compound	system	method	remark	result
fluorinated wurtzite ZnO(10-10) with 11.9 F/nm²	ligand transfer F* + TaCl5 → Cl* + TaFCl4, which hands Cl to a top Zn atom (originally bonded to 4 F and 1 O), lateral cell area of 1.34 nm²	r²SCAN+rVV10	the surface is metastable, as it has a lower form	r(Cl-Zn) at the TS, bond formed 2.33 Å; r(Ta-F) at the TS, bond formed 1.91 Å; tantalum-chlorine distance in the transition-state geometry, for the bond that breaks 3.29 Å; F-Zn distance at the transition state, a bond that the reaction breaks, shorter of two 2.94 Å; r‡(F-Zn), longer of two cleaved bonds 3.55 Å; lower bound on the imaginary-mode wavenumber of the transition state 42 1/cm
ZnF2 (110) with one ZnF2 unit added	ligand transfer F* + BCl3 → Cl* + BFCl2, which hands Cl to the added Zn atom (originally bonded to 5 F), lateral cell area of 1.65 nm²	r²SCAN+rVV10	-	r(Cl-Zn) at the TS, bond formed 2.16 Å; r(B-F) at the TS, bond formed 1.35 Å; boron-chlorine distance in the transition-state geometry, for the bond that breaks 2.60 Å; F-Zn distance at the transition state, a bond that the reaction breaks, shorter of two 2.18 Å; r‡(F-Zn), longer of two cleaved bonds 2.88 Å; lower bound on the imaginary-mode wavenumber of the transition state 103 1/cm